Calculated properties

Calculations on thermal ALD growth of Rh on the Rh(211) surface by alternating (η5-C5H5)Rh(η4-C4H6) and O$_{2}$ pulses (doses: 10 Pa for 2 s then 100 Pa for 10 s, with 5 s purges) with a mean-field microkinetic model on r2SCAN+rVV10//rev-vdW-DF2 (worse than guessing on published processes) (remark: this model missed its lab check; every site acts as a step edge in the model; the precursor already loosens a ligand as it lands; the model has no sink for the precursor's carbon, so any that stays limits growth; crowding rests on a rough rule; saturation is unsure, as dense layers rebuild the surface; the slab's lower magnetic state isn't used) yield a lowest temperature of the ALD window (scanned from 50 to 400 °C) of 400 °C.
With r²SCAN, we obtain for Re$_{C}$ in diamond (C) (defect charge +1, spin magnetic moment 2 μ$_{B}$) a displacement of Re from the lattice site of 0.01 Å.
Calculations on the (Ge$_{Si}$ + Zn$_{Si}$) complex in diamond cubic Si (μ$_{tot}$(q = 0) = 2 μB, μ$_{tot}$(q = -1) = 1 μB) with DD-r2SCAN (remark: the spin is unsure; from an extrapolated curve; such barriers missed their lab check, and real ones can be far lower) yield a classical capture barrier from the configuration-coordinate curves (electron capture at charge 0) of 1.57 eV, a Marcus capture barrier (electron capture at charge 0) of 1.29 eV, a classical capture barrier from the configuration-coordinate curves (hole capture at charge -1) of 0.12 eV and a Marcus capture barrier (hole capture at charge -1) of 0.09 eV.
With r2SCAN ΔSCF on r2SCAN+rVV10 geometries, we obtain for a surface Ti atom (bonded to H and 9 Ti, and to 2 O and C of the adsorbate; 0.5 Å above the adsorbate-free surface's top heavy atom) beside reacted acetylacetone (enol) (split into C5H7O (on Ti), O (on Ti) and H (on Ti)) on uncovered (0001) face of titanium (θ = 0.84 nm⁻²) (remark: its lab check passed, but had no case like this; other products may be lower) a core-level Ti 2p3/2 binding energy (from the Fermi level, calibrated to one measured line) of 454.25 eV, a core-level Ti 2p3/2 binding-energy shift (relative to the substrate's own line) of 0.52 eV, an initial-state part of the Ti 2p3/2 shift (relative to the substrate's own line) of 0.76 eV and a final-state (screening) part of the Ti 2p3/2 shift (relative to the substrate's own line) of -0.24 eV.